Simulation summary

Calculations on a (100) surface slab of CsCdAs (~9 Å thick, indexed on the ordered crystal's axes, outermost As replaced by Bi) with HISS yield a calculated band-gap energy of 0.70 eV. Calculations on $\mathrm{Bi_{Cu}}$ in delafossite copper aluminum dioxide (R$\bar{3}$m) (1 out of 13) with r2SCAN+D3(BJ) (remark: doubtful: it includes the strain energy of another functional's geometry) yield a substitution energy of 1.79 eV. Calculations on $\mathrm{La_{i}}^{0}$ in La$_6$CN$_2$O$_3$ (C2/m) (36-atom simulation cell, with respect to the elemental phases) with HSE06 hybrid DFT (remark: doubtful: it includes the strain energy of another functional's geometry) yield a defect formation enthalpy ΔH$_f$ of 6.11 eV. With HSE06 hybrid DFT, we obtain for the (100) surface plane of K$_2$PdS$_2$ (Pbam) (film thickness 13.6 Å) an electron affinity of 2.76 eV. Calculations on Nb substituting for Ta (site 2 of 2) in 6R-TaS2 (R3m) (25% Nb) with optB88-vdW yield a density of states within about 0.4 eV of the Fermi energy of 0.544 states/eV per atom. Calculations on the (101) RbSrCl2Br surface (P4/mbm) (7.0 Å film) with PET-MAD-S 1.6 (machine-learned potential) (remark: doubtful: the cells may differ in a second way, such as a distortion that only some of them made, so their differences needn't come from the stated change) yield a γ$_{surf}$ of 0.23 J m-2. Calculations on the (010) surface plane of MgHgS$_2$ (Pmc2$_1$) (film thickness 21.0 Å) with r2SCAN meta-GGA yield an electron affinity of 4.74 eV. Calculations on In$_2$GaAlSb$_4$ (Pm) with BEEF-vdW yield a calculated energy of the lowest unoccupied state relative to the highest occupied state of 0.030 eV. With OFR2, we obtain for Ir substituting for Co (12-fold site) in Co4N (Pm-3m) (1 in 32) (remark: doubtful: it includes the strain energy of another functional's geometry) a substitution energy of 0.29 eV. With HSE06 hybrid DFT, we obtain for a neutral O vacancy (site 9 of 9) in La4Y2O9 (Cm) (30-atom cell, from the pure elements) a defect formation enthalpy ΔH$_f$ of 6.23 eV. Calculations on the (010) surface of NaNiO2 (P21/c) (6.0 Å film) with DFT (PBEsol) yield a largest on-site spin moment of 1.316 μB. Calculations on $\mathrm{V_{Ta}}^{0}$ (site 1 of 2) in a sheet of Ta$_2$W$_2$MoS$_{10}$ (30-site supercell) with DFT (PBEsol) yield a work function Φ of 5.82 eV.